Simulation summary

formula & symmetry & theory & result \\
\hline
orthorhombic LaBiSb & Cmce & r2SCAN+rVV10 & average Bader charge of La 1.51 e; average Bader charge of Bi -0.48 e; average Bader charge of Sb -1.03 e \\
Ba2SrTeO6 & R-3 & r2SCAN & average Bader charge of Ba 1.60 e; average Bader charge of Sr 1.60 e; average Bader charge of Te 3.41 e; average Bader charge of O -1.37 e \\
trigonal CsLa(SeO$_4$)$_2$ & P$\bar{3}$ & r2SCAN & average Bader charge of Cs 0.92 e; average Bader charge of La 2.33 e; average Bader charge of Se 3.00 e; average Bader charge of O -1.16 e \\
Y3Ru2Ge4 & C2/m & r2SCAN & average Bader charge of Y 1.67 e; average Bader charge of Ru -0.89 e; average Bader charge of Ge -0.80 e \\
monoclinic C$_{18}$H$_{14}$O$_4$S$_3$ & P2$_1$ & r2SCAN+rVV10 & average Bader charge of C -0.07 e; average Bader charge of H 0.08 e; average Bader charge of O -1.35 e; average Bader charge of S 1.86 e \\
monoclinic Mn$_4$FeC$_2$ & C2 & r2SCAN & average Bader charge of Mn 0.66 e; average Bader charge of Fe 0.40 e; average Bader charge of C -1.52 e \\
cubic NbRe & Pm$\bar{3}$m & r2SCAN & average Bader charge of Nb 1.15 e; average Bader charge of Re -1.15 e \\
orthorhombic Pd$_6$Zn$_5$Al & Immm & r2SCAN & average Bader charge of Pd -0.69 e; average Bader charge of Zn 0.45 e; average Bader charge of Al 1.86 e \\
monoclinic La$_8$CoIn$_2$ & C2/m & r2SCAN & average Bader charge of La 0.66 e; average Bader charge of Co -1.75 e; average Bader charge of In -1.78 e \\
orthorhombic FrCuS & Cmcm & r2SCAN+rVV10 & average Bader charge of Fr 0.80 e; average Bader charge of Cu 0.25 e; average Bader charge of S -1.05 e \\
BaPtSi & P21/c & r2SCAN & average Bader charge of Ba 1.29 e; average Bader charge of Pt -1.76 e; average Bader charge of Si 0.47 e \\
trigonal AlAmTeO$_6$ & P$\bar{3}$1c & r2SCAN & average Bader charge of Al 2.59 e; average Bader charge of Am 2.26 e; average Bader charge of Te 3.44 e; average Bader charge of O -1.38 e \\